Calculated properties

- amorphous SiO2 with 4.1 OH per nm², HfCl4 adsorbed on a full inhibitor layer of 2,2,6,6-tetramethyl-3,5-heptanedione (enol) (bound by Hthd + OH* → C11H19O2* + H2O; 1.4 per nm²), 1.45 nm² cell: rev-vdW-DF2//r²SCAN+rVV10 (remark: not checked against measurements; one patch of a glass that a learned potential made; the reference layer relaxed to a lower form; the slab has a lower form) energy change on adsorption of the intact molecule (negative if bound) -0.82 eV
- bare W(110), pentakis(dimethylamido)tantalum adsorbed on a full inhibitor layer of butanethiol (bound by BuSH → C4H9* + S* + ½ H2; 2.7 per nm²), 1.48 nm² cell: optB88-vdW//r²SCAN+rVV10 (remark: not checked against measurements) energy change on adsorption of the intact molecule (negative if bound) -1.16 eV
- a-Si3N4 with 4.3 NH2/nm² and 4.3 NH/nm², bis(2,4-dimethylpentadienyl)ruthenium adsorbed on a full inhibitor layer of acetylacetone (enol) (bound by Hacac + NH2* → C5H7O2* + NH3; 3.4 per nm²), 1.16 nm² of surface per supercell: optB88-vdW//r²SCAN+rVV10 (remark: not checked against measurements; one patch of a glass that a learned potential made; the slab has a lower form) energy change on adsorption of the intact molecule (negative if bound) -0.91 eV